- monoclinic Ga₂O₃, complex of S replacing O and F replacing O, charge +1, on the O site with 3 Ga at 1.84 to 1.94 Å: r²SCAN (remark: such values missed their lab check) initial-state chemical shift of the oxygen 1s binding energy, referenced to the perfect lattice, for the atom with the higher value of 2 distinct kinds lying 3.5 Å from the centre of the defect 0.62 eV, initial-state O 1s BE shift vs. the perfect crystal (avg. of 2 atoms, 3.6 Å from defect center) 0.44 eV, O 1s initial-state CLS (binding-energy scale, perfect-crystal reference) of one atom at a distance of 4.1 Å from the defect centre 0.39 eV
- monoclinic HfO₂, complex of N replacing O and C replacing O, charge +1, on the O site with 3 Hf at 2.04 to 2.14 Å: r²SCAN (remark: such values missed their lab check) O 1s initial-state CLS (binding-energy scale, perfect-crystal reference) of one atom at a distance of 3.3 Å from the defect centre 0.56 eV, O 1s initial-state CLS (binding-energy scale, perfect-crystal reference) of one atom at a distance of 3.5 Å from the defect centre 0.21 eV, O 1s initial-state CLS (binding-energy scale, perfect-crystal reference) of one atom at a distance of 3.6 Å from the defect centre 0.30 eV, O 1s initial-state CLS (binding-energy scale, perfect-crystal reference) of one atom at a distance of 3.9 Å from the defect centre 0.38 eV, O 1s initial-state CLS (binding-energy scale, perfect-crystal reference) of one atom at a distance of 4.3 Å from the defect centre 0.39 eV
- quartz (SiO₂) in P3₂21, complex of Ge replacing Si and F replacing O, charge -1: r²SCAN (remark: such values missed their lab check) O 1s initial-state CLS (binding-energy scale, perfect-crystal reference) of one atom at a distance of 2.3 Å from the defect centre -1.37 eV, O 1s initial-state CLS (binding-energy scale, perfect-crystal reference) of one atom at a distance of 2.6 Å from the defect centre -1.20 eV, O 1s initial-state CLS (binding-energy scale, perfect-crystal reference) of one atom at a distance of 2.7 Å from the defect centre -1.43 eV, initial-state O 1s core-level shift (CLS, binding-energy scale) from the perfect lattice for one atom in the shell 2.8 Å from the defect center, ranked 3rd of the shell's 3 site classes by decreasing value -1.50 eV, initial-state O 1s core-level shift (ΔBE) from pristine bulk for one atom in the shell 2.8 Å from the defect center, ranked 2nd of the shell's 3 site classes by decreasing value -1.32 eV, initial-state O 1s BE shift vs. pristine bulk (one atom at 2.8 Å from the defect center, highest-valued of 3 distinct environments there) -1.24 eV
- ordered Hf₀.₅Zr₀.₅O₂ in Pc, O-site vacancy, polar orthorhombic phase, Hf and Zr in alternate (001) planes, charge 0, on the O site with 2 Hf at 2.12 to 2.24 Å and 2 Zr at 2.15 to 2.26 Å: r²SCAN (remark: such values missed their lab check) O 1s initial-state CLS (binding-energy scale, perfect-crystal reference) of one atom at a distance of 2.4 Å from the defect centre 0.19 eV, initial-state O 1s BE shift vs. the perfect crystal (avg. of 2 atoms, 2.5 Å from defect center) 0.10 eV, initial-state O 1s BE shift vs. the perfect crystal (avg. of 2 atoms, 2.6 Å from defect center) 0.07 eV, initial-state O 1s BE shift vs. the perfect crystal (avg. of 2 atoms, 2.8 Å from defect center) 0.06 eV, O 1s initial-state CLS (binding-energy scale, perfect-crystal reference) of one atom at a distance of 3.2 Å from the defect centre 0.02 eV, O 1s initial-state CLS (binding-energy scale, perfect-crystal reference) of one atom at a distance of 3.4 Å from the defect centre -0.03 eV
- InGaZnO₄ in P2/m, Se replacing O, Ga and Zn ordered in rows, charge 0, on the O site with 1 Ga at 1.94 Å and 3 In at 2.21 to 2.23 Å: r²SCAN (remark: such values missed their lab check) initial-state O 1s BE shift vs. the perfect crystal (avg. of 3 atoms, 3.0 Å from defect center) 0.05 eV, initial-state O 1s BE shift vs. the perfect crystal (avg. of 2 atoms, 3.1 Å from defect center) -0.06 eV, O 1s initial-state CLS (binding-energy scale, perfect-crystal reference) of one atom at a distance of 3.2 Å from the defect centre -0.02 eV, initial-state O 1s BE shift vs. the perfect crystal (avg. of 5 atoms, 3.3 Å from defect center) -0.09 eV, O 1s initial-state CLS (binding-energy scale, perfect-crystal reference) of one atom at a distance of 4.2 Å from the defect centre 0.28 eV, O 1s initial-state CLS (binding-energy scale, perfect-crystal reference) of one atom at a distance of 4.6 Å from the defect centre 0.17 eV
- α-Al₂O₃ in R-3c, interstitial Al, charge -1: r²SCAN (remark: such values missed their lab check) O 1s initial-state CLS (binding-energy scale, perfect-crystal reference) of one atom at a distance of 3.2 Å from the defect centre -0.67 eV, O 1s initial-state CLS (binding-energy scale, perfect-crystal reference) of one atom at a distance of 3.3 Å from the defect centre -0.78 eV
- wurtzite ZnO in P63mc, F on O's site next to Li on Zn's site, charge 0: r²SCAN (remark: such values missed their lab check) O 1s initial-state CLS (binding-energy scale, perfect-crystal reference) of one atom at a distance of 2.4 Å from the defect centre -0.67 eV, initial-state O 1s BE shift vs. the perfect crystal (avg. of 2 atoms, 2.5 Å from defect center) -0.69 eV, initial-state O 1s BE shift vs. the perfect crystal (avg. of 2 atoms, 3.8 Å from defect center) 0.18 eV
- monoclinic ZrO₂, O-site vacancy, charge +2, on the O site with 3 Zr at 2.05 to 2.16 Å: r²SCAN (remark: such values missed their lab check) initial-state chemical shift of the oxygen 1s binding energy, referenced to the perfect lattice, for the atom with the higher value of 2 distinct kinds lying 4.3 Å from the centre of the defect 0.70 eV
- cubic Y₂O₃ in Ia-3, Ge replacing Y, charge +1, on the Y site with 6 O at 2.25 to 2.33 Å: r²SCAN (remark: such values missed their lab check) initial-state O 1s BE shift vs. the perfect crystal (avg. of 4 atoms, 1.8 Å from defect center) 1.25 eV, initial-state O 1s BE shift vs. the perfect crystal (avg. of 2 atoms, 2.8 Å from defect center) -0.20 eV
- cubic In₂O₃, complex of Si replacing In and Mg replacing In, charge 0, on the In site with 6 O at 2.13 to 2.23 Å: r²SCAN (remark: such values missed their lab check) O 1s initial-state CLS (binding-energy scale, perfect-crystal reference) of one atom at a distance of 3.2 Å from the defect centre -0.69 eV, oxygen 1s initial-state core-level shift (CLS) in binding energy with respect to the pristine crystal, for the one atom with the lower value among 2 inequivalent types 3.6 Å from the center of the defect -0.71 eV, initial-state chemical shift of the oxygen 1s binding energy, referenced to the perfect lattice, for the atom with the higher value of 2 distinct kinds lying 3.6 Å from the centre of the defect 0.24 eV, O 1s initial-state CLS (binding-energy scale, perfect-crystal reference) of one atom at a distance of 3.7 Å from the defect centre -0.47 eV, O 1s initial-state CLS (binding-energy scale, perfect-crystal reference) of one atom at a distance of 4.0 Å from the defect centre -0.48 eV
- anatase (TiO₂), complex of an O-site vacancy and Al replacing Ti, charge +1: r²SCAN (remark: such values missed their lab check; HSE06 may give another structure) mean O 1s BE shift vs. defect-free bulk in the initial-state approximation (2 atoms 3.5 Å from the defect centre, higher-valued of 2 groups at this distance) 0.09 eV, O 1s initial-state CLS (binding-energy scale, perfect-crystal reference) of one atom at a distance of 4.9 Å from the defect centre 0.61 eV
- rutile GeO2 in P42/mnm, F on O's site next to a vacancy of O, charge +1: r²SCAN (remark: such values missed their lab check) O 1s initial-state CLS (binding-energy scale, perfect-crystal reference) of one atom at a distance of 5.0 Å from the defect centre 0.56 eV, O 1s initial-state CLS (binding-energy scale, perfect-crystal reference) of one atom at a distance of 5.2 Å from the defect centre 0.63 eV
- sinoite (Si₂N₂O), complex of the H interstitial and the H interstitial, charge 0: r²SCAN (remark: such values missed their lab check) oxygen 1s initial-state core-level shift (CLS) in binding energy with respect to the pristine crystal, for the one atom with the lower value among 2 inequivalent types 2.4 Å from the center of the defect -0.15 eV, initial-state chemical shift of the oxygen 1s binding energy, referenced to the perfect lattice, for the atom with the higher value of 2 distinct kinds lying 2.4 Å from the centre of the defect -0.01 eV, initial-state N 1s BE shift vs. the perfect crystal (avg. of 2 atoms, 2.6 Å from defect center) -0.09 eV, initial-state Si 2p BE shift vs. the perfect crystal (avg. of 2 atoms, 2.9 Å from defect center) 0.01 eV, O 1s initial-state CLS (binding-energy scale, perfect-crystal reference) of one atom at a distance of 2.9 Å from the defect centre 0.06 eV, initial-state N 1s BE shift vs. the perfect crystal (avg. of 2 atoms, 2.9 Å from defect center) 0.03 eV